First-principles data

formula	symmetry	functional	result
hexagonal Sc₃Zr₃CuTe₂	P6̄2m	r2SCAN	states at Fermi level with spin-orbit coupling 0.62 per eV per atom
TiTaNiPt	P4mm	r2SCAN	states at Fermi level with spin-orbit coupling 0.53 per eV per atom; cohesive energy with spin-orbit coupling 6.01 eV/atom